Task: estimate the HISS result for V_C near the interface of SiO2 on the 4H polytype of SiC, (11-20) face (6.9 Å into the 4H-SiC from interface 1, at a site bonded to 4 Si) (remark: one site in one model; a metastable level in HSE06; the same calculation in HSE06 missed its lab check).
Answer: defect level (0/-1) above EV of 4H-SiC 3.22 eV and defect level (-1/-2) above EV of 4H-SiC 3.04 eV